* Ge7C (P3m1, trigonal), neutral vacancy on the Ge sublattice (V_Ge) (site 7 of 7), 32-atom cell: revTPSS (remark: doubtful) density of states N(E) averaged over approximately EF ± 0.4 eV 0.220 states/eV per atom
* TaNbCo6 (Fm-3m), Mo substituting for Ta, 1 in 4: WC density of states N(E) averaged over approximately EF ± 0.4 eV 1.031 states/eV per atom
* ThNi2P2 (P4/nmm), Ba substituting for Th, 25% Ba: LDA density of states N(E) averaged over approximately EF ± 0.4 eV 0.411 states/eV per atom
* Sn2Si3C4Ge (Cm, monoclinic): LDA density of states N(E) averaged over approximately EF ± 0.4 eV 0.107 states/eV per atom